Calculated properties

Calculations on Ba3Sr2CaO6 [C2/m, No. 12] with r2SCAN meta-GGA yield a constant-volume specific heat capacity at 298 K of 0.379 J/(g K).

Calculations on BeO [P42/mnm] with r2SCAN meta-GGA yield a constant-volume specific heat capacity at 298 K of 1.02 J/(g K).

With r2SCAN meta-GGA, we obtain for SrZn2O3 [Immm] a constant-volume specific heat capacity at 298 K of 0.479 J/(g K).

With r²SCAN+U, we obtain for Fe2GeO4 [I41/a] a constant-volume specific heat capacity at 298 K of 0.540 J/(g K).

With r2SCAN meta-GGA, we obtain for Mg2ZnSeS2 [Cmc2_1, No. 36] a constant-volume specific heat capacity at 298 K of 0.524 J/(g K).

Calculations on LiScP2O7 (lithium scandium diphosphate) [P2_1, No. 4] with r2SCAN meta-GGA yield a constant-volume specific heat capacity at 298 K of 0.777 J/(g K).

With r2SCAN meta-GGA, we obtain for YCuS2 [P3m1, No. 156] a constant-volume specific heat capacity at 298 K of 0.425 J/(g K).

Calculations on Gd4B4O11F2 [C2/c] with r2SCAN meta-GGA yield a constant-volume specific heat capacity at 298 K of 0.389 J/(g K).